Calculations on a germanium dopant on a phosphorus site (GeP) in LaPS in #62 (1 in 8) with GAM (remark: doubtful: the moment doesn't fit the electron count, so bands are partly filled on this k-mesh) yield a net μ_spin per cell of 0.638 μB and a largest single-site spin moment (m_max) of 0.111 μB.
With DFT-PBEsol, we obtain for CsAlCl4(100) surface in #62 (17.5 Å film) an ionisation energy of 6.94 eV.
Calculations on a silver dopant on a copper site (AgCu) in Cu2InFeSe4 in #121 (1 in 8) with DFT-PBEsol yield a substitutional energy of 0.30 eV.
Calculations on a neutral Ru-on-Co antisite in SrRuCoAs2 in I-4m2 (25-atom cell) with DFT (r2SCAN) yield a density of electronic states g(E) within roughly 0.4 eV on either side of the Fermi level of 0.398 states/eV per atom.
Calculations on ordered In0.25Ga0.75Se in #10 with rVV10 yield an E_f of -0.52 eV/atom.
Calculations on a nitrogen dopant on a carbon site (NC) in Si4C in #5 (1 in 8) with hybrid DFT (HSE06) yield a calculated largest eigenvalue gap in the neighborhood of the Fermi level of 0.932 eV and a calculated energy gap between occupied and unoccupied states of 0.000 eV. Measurements on Si0.8C0.2 (alloy, amorphous) find a band gap of 2.0 eV (film, plasma-deposited from SiH4 and C2H4).
With r2SCAN+rVV10+SOC, we obtain for a mercury dopant on an aluminum site (HgAl) in La2Ni4AlP3 in #115 (1 in 4) a substitutional energy of 1.42 eV.
With DFT (r2SCAN), we obtain for a neutral gallium antisite on the iridium site (GaIr) (8-fold site) in La3Ir3Ga2 in #11 (32-atom cell, from the pure elements) a formation energy E_f of 0.55 eV.
With DFT (r2SCAN), we obtain for an iron dopant on a nickel site (FeNi) in Ta2Rh5Ni in #55 (1 in 4) a density of electronic states g(E) within roughly 0.4 eV on either side of the Fermi level of 0.577 states/eV per atom, a spin polarization near the Fermi level of 3.97 % and a largest single-site spin moment (m_max) of 2.870 μB.
With DFT-PBEsol, we obtain for CeNbO4(010) surface in #15 (16.8 Å film) a mean nearest-neighbour distance of 1.960 Å, a slab thickness between the outermost nuclei of 15.95 Å and a minimum atomic pair distance r_min of 1.823 Å.
With DFT (r2SCAN), we obtain for a neutral nitrogen vacancy (VN) (next to 1 Cu) in La3CuN3 in #123 (28-atom cell) an average displacement of first-nearest-neighbor atoms away from the defect site of -0.048 Å and a maximum host-atom displacement of 0.089 Å.
With SOGGA, we obtain for ordered La4Ge2.5Sn0.5 in #82 a density of electronic states g(E) within roughly 0.4 eV on either side of the Fermi level of 0.611 states/eV per atom.